Q: What does r²SCAN+rVV10 give for the reaction pyrrole → NC4H4* + H* (by N-H scission) on bare W(110) (1.13 nm² cell)?
A: The atoms-in-molecules (AIM) charge of the reacting W atom at the transition state is 0.38 e, the atoms-in-molecules (AIM) charge of the reacting N atom at the transition state is -1.03 e and the atoms-in-molecules (AIM) charge of the reacting H atom at the transition state is 0.04 e.

Task: estimate the r²SCAN+rVV10 result for the reaction HfCp(OMe)3 → Hf(C5H5)(OMe)2* + OMe* (HfCp(OMe)3 = (cyclopentadienyl)trimethoxohafnium) on native oxide of tungsten, modeled as amorphous WO3 with 4.1 OH per nm² (in-plane cell area 1.46 nm²) (remark: one patch of a glass that a learned potential made; other bonds change too).
Answer: atoms-in-molecules (AIM) charge of the reacting W atom at the transition state 3.10 e and atoms-in-molecules (AIM) charge of the reacting Hf atom at the transition state 2.54 e

Q: What does r²SCAN+rVV10 give for the reaction O-WF5* + Si2H6 → O-WHF4* + SiH2(SiH3)F (ligand swap with a co-reactant; following O-H* + WF6 → O-WF5* + HF; the grafted W is bonded to one O of the surface) on SiO2(101) surface (α-cristobalite) bearing 4.9 OH/nm² as single silanols (in-plane supercell area 1.63 nm²)?
A: The Bader partial charge of the reacting tungsten atom at the transition state is 3.29 e, the Bader partial charge of the reacting fluorine atom at the transition state is -0.79 e, the Bader partial charge of the reacting silicon atom at the transition state is 2.23 e and the Bader partial charge of the reacting hydrogen atom at the transition state is -0.55 e.